PBE+D3(BJ) predicts that a free-standing 2D crystal of Bi₂SSe₂ (2L, parallel, top-layer Se over bottom-layer S) has an adhesion energy between the two layers of 0.388 J/m². PET-OMAD-S+D3(BJ) (machine-learned potential) gives a sheet of SnS2 (two layers, turned 180°, S over S) an adhesion energy between the two layers of 0.286 J/m². rev-vdW-DF2 gives a sheet of MoTe2 (two layers, turned 180°, Te over Mo) an adhesion energy between the two layers of 0.359 J/m². PET-MAD-S 1.6+D3(BJ) (machine-learned potential) gives a free-standing 2D crystal of WSeTe (bilayer, 0° twist, Te at the hollow site) an adhesion energy between the two layers of 0.421 J/m². PET-OMat-S+D3(BJ) (machine-learned potential) predicts that a free-standing 2D crystal of BiSbSe₂Te (bilayer, 180° twist, Se on top of Sb) has an adhesion energy between the two layers of 0.337 J/m². PET-OMAD-S+D3(BJ) (machine-learned potential) predicts that a sheet of InGaSe2 (two layers, parallel, Se over Ga) has an adhesion energy between the two layers of 0.479 J/m². PBE+D3(BJ) gives a free-standing 2D crystal of MoSTe (bilayer, 180° twist, Te on top of S) an adhesion energy between the two layers of 0.384 J/m². MACE-MPA-0+D3(BJ) (machine-learned potential) gives a free-standing 2D crystal of SnSe₂ (2L, parallel, top-layer Se over bottom-layer Sn) an adhesion energy between the two layers of 0.374 J/m². rev-vdW-DF2 gives a free-standing 2D crystal of BSb (bilayer, one layer rotated by 180°, Sb directly above Sb) (remark: doubtful) an adhesion energy between the two layers of 0.256 J/m². r2SCAN+D3(BJ) predicts that a free-standing 2D crystal of Bi₂Te₂S (bilayer, 180° twist, Te on top of S) has an adhesion energy between the two layers of 0.298 J/m². rev-vdW-DF2 gives a free-standing 2D crystal of WS₂ (2L, parallel orientation, S eclipsing S) an adhesion energy between the two layers of 0.263 J/m². r2SCAN+rVV10 gives a free-standing 2D crystal of PtSe₂ (2L, θ = 180°, Se aligned over a deeper Se atom) an adhesion energy between the two layers of 0.320 J/m². r2SCAN+rVV10 gives a free-standing 2D crystal of ScGe₂SbS₅ (2L, parallel orientation, S eclipsing S) an adhesion energy between the two layers of 0.181 J/m². PBE+D3(BJ) predicts that a sheet of Sc2SeTe2 (two layers, parallel, Te over Sc) has an adhesion energy between the two layers of 0.355 J/m². SevenNet-l3i5+D3(BJ) (machine-learned potential) gives a free-standing 2D crystal of Bi₂Te₃ (2L, parallel, top-layer Te over bottom-layer Bi) an adhesion energy between the two layers of 0.362 J/m². PBE+D3(BJ) predicts that a free-standing 2D crystal of GaSe (2L, parallel orientation, Se eclipsing Se) has an adhesion energy between the two layers of 0.198 J/m². PBE+D3(BJ) predicts that a sheet of InS (two layers, turned 180°, S over In) has an adhesion energy between the two layers of 0.282 J/m². PBEsol+D3 predicts that a free-standing 2D crystal of ordered In₀.₅Ga₀.₅Te (180°-twisted bilayer with Te in the hollow position) has an adhesion energy between the two layers of 0.339 J/m². SevenNet-l3i5+D3(BJ) (machine-learned potential) predicts that a sheet of Ga2SeS (two layers, parallel, Se over Ga) has an adhesion energy between the two layers of 0.296 J/m². PBE+D3(BJ) predicts that a free-standing 2D crystal of Bi₂SeTe₂ (2L, parallel, top-layer Te over bottom-layer Se) has an adhesion energy between the two layers of 0.230 J/m². LDA predicts that a sheet of SbGaSe2S (two layers, turned 180°, Se over Sb) has an adhesion energy between the two layers of 0.212 J/m². PBE+D3(BJ) predicts that a free-standing 2D crystal of BiSbSeTe₂ (2L, parallel, top-layer Te over bottom-layer Bi) has an adhesion energy between the two layers of 0.366 J/m². PET-MAD-S 1.6+D3(BJ) (machine-learned potential) gives a free-standing 2D crystal of InTe (bilayer, 180° twist, Te on top of In) an adhesion energy between the two layers of 0.290 J/m². LDA gives a free-standing 2D crystal of ScBiSe₂Te (bilayer, one layer rotated by 180°, Te over deeper-lying Se) an adhesion energy between the two layers of 0.273 J/m².